monoclinic Sc3BiS6 (P21/m, No. 11), (010) slab, film thickness 3.8 Å
functional: DFT (PBEsol)
electron affinity χ: 4.13 eV

monoclinic HfPt3Se8 (C2/m, No. 12), free-standing 2D crystal, number of layers: 1
functional: HSE06+D3
electron affinity χ: 4.43 eV

Nb2Sn3S10 (C2/m), sheet, 1 layer
functional: rev-vdW-DF2
electron affinity χ: 5.71 eV

tetragonal Ag2CdSiTe4 (I-42m, No. 121), (100) slab, film thickness 9.4 Å
functional: DFT (r2SCAN)
electron affinity χ: 4.71 eV

CmCl3 (P63/m), (10-10) surface, 19.1 Å film
functional: hybrid DFT (HSE06)
electron affinity χ: 3.16 eV

monoclinic ordered In0.75Ga0.25Se (Pm, No. 6), free-standing 2D crystal, 2L
functional: rSCAN
remark: doubtful
electron affinity χ: 4.60 eV

Li2O, (311) film, about 14 Å thick, with Na for the outermost Li
functional: DFT (PBEsol)
electron affinity χ: 1.30 eV

CsTiSeS2 (P-1), (100) surface, 5.4 Å film
functional: DFT (PBEsol)
electron affinity χ: 3.74 eV

trigonal ordered In0.5Ga0.5P0.25Sb0.75 (P3m1, No. 156), (11-20) slab, film thickness 4.3 Å
functional: EV93
electron affinity χ: 3.20 eV

orthorhombic Cs2PdTe2 (Immm, No. 71), (010) slab, film thickness 16.4 Å
functional: DFT-LDA
electron affinity χ: 3.26 eV

1T-HfSe2, free-standing 2D crystal, number of layers: 1
functional: DFT-LDA
electron affinity χ: 5.25 eV

cubic LaFeF6 (Fm-3m, No. 225), (001) slab, film thickness 4.3 Å
functional: HSE12
electron affinity χ: 3.81 eV

BaAu2SnS4 (I222), (010) surface, 11.5 Å film
functional: DFT (r2SCAN)
electron affinity χ: 4.25 eV

monoclinic Li2PbGeS3Se (Cm, No. 8), (010) slab, film thickness 18.4 Å
functional: HSE03
electron affinity χ: 2.90 eV

monoclinic ordered In0.875Ga0.125Se0.625S0.375 (Pm, No. 6), free-standing 2D crystal, 2L
functional: r2SCAN+D3(BJ)
remark: doubtful
electron affinity χ: 4.30 eV

hexagonal RbAuTe (P63/mmc, No. 194), (11-20) slab, film thickness 4.7 Å
functional: HSE12s
electron affinity χ: 1.99 eV

BeCN2 (I-4m2), (100) surface, 14.8 Å film
functional: MGGAC
electron affinity χ: 1.74 eV

tetragonal ordered Ba0.5Ca0.5Te2 (P4/nbm, No. 125), (100) slab, film thickness 10.3 Å
functional: DFT (PBEsol)
electron affinity χ: 3.61 eV

rhombohedral ZnAlPS (R3m, No. 160), (11-20) slab, film thickness 17.2 Å
functional: DFT-LDA
electron affinity χ: 4.15 eV

Bi2Sb2S3Te3, sheet
functional: SCAN+rVV10
electron affinity χ: 4.92 eV

CsPbTlBr6 (P312), (11-20) surface, 3.8 Å film
functional: r2SCAN+rVV10
electron affinity χ: 4.45 eV

BiInSb2Te6, free-standing 2D crystal
functional: HSE12
remark: doubtful
electron affinity χ: 4.68 eV

orthorhombic SrSnO3 (Cmcm, No. 63), (110) slab, film thickness 9.2 Å
functional: r2SCAN+D3(BJ)
electron affinity χ: 2.87 eV

LaFI2, Bi_La defect in a sheet, sublattice concentration 1/9
functional: DFT-LDA
electron affinity χ: 3.99 eV

tetragonal BaSe2S (P-421m, No. 113), (100) slab, film thickness 3.5 Å
functional: DFT (PBEsol)
electron affinity χ: 3.46 eV

hexagonal RbScTe2 (P63/mmc, No. 194), (11-20) slab, film thickness 8.5 Å
functional: r2SCAN+D3(BJ)
electron affinity χ: 2.90 eV

hexagonal MgCdZnSe3 (P63mc, No. 186), (10-10) slab, film thickness 7.2 Å
functional: HISS
electron affinity χ: 3.60 eV

tetragonal YRhAu2 (I-4m2, No. 119), (100) slab, film thickness 8.3 Å
functional: DFT (r2SCAN)
electron affinity χ: 3.72 eV

hexagonal ordered InSe0.5S0.5 (P63mc, No. 186), free-standing 2D crystal, 4L
functional: DFT-LDA
electron affinity χ: 4.96 eV

Zr3S2Se4, neutral S_Se defect (site 2 of 2) in a sheet, 27-atom host supercell
functional: hybrid DFT (HSE06)
electron affinity χ: 4.94 eV

MnSe2O5 (C2/c), (001) surface, 10.2 Å film
functional: DFT (r2SCAN)
electron affinity χ: 3.03 eV

monoclinic KRuO3 (P21/c, No. 14), (010) slab, film thickness 8.2 Å
functional: hybrid DFT (HSE06)
electron affinity χ: 3.15 eV